We ran DFT (PBE) on tetragonal Zr3BC2 [I4/mmm] (at 16 GPa) (remark: doubtful) and found that its lattice parameter c is 13.94 angstrom and its average nearest-neighbor distance is 2.286 angstrom. When rhombohedral Sc2InGaO6 [R3] (+1% biaxial strain in the (11-20) plane) is calculated with DFT (PBEsol), the lattice parameter c is 14.12 angstrom, the calculated density is 5.382 g/cm³, the average nearest-neighbor distance is 2.018 angstrom, the minimum distance from O to its nearest neighbors is 1.957 angstrom, the maximum first-shell bond length around oxygen is 2.279 angstrom and the strain along the (11-20) plane normal is -0.893 %. We ran r2SCAN+D3(BJ) on CuO2 [Cmcm] (at 20 GPa) (remark: doubtful) and found that its lattice parameter c is 3.849 angstrom. We ran DFT (PBEsol) on rhombohedral MgZn5O6 [R3] (-3% biaxial strain in the (10-10) plane) and found that its lattice parameter c is 15.16 angstrom, its calculated density is 5.351 g/cm³, its average nearest-neighbor distance is 1.957 angstrom, its minimum distance from Mg to its nearest neighbors is 1.952 angstrom, its maximum first-shell bond length around magnesium is 1.960 angstrom and its strain along the (10-10) plane normal is 3.655 %.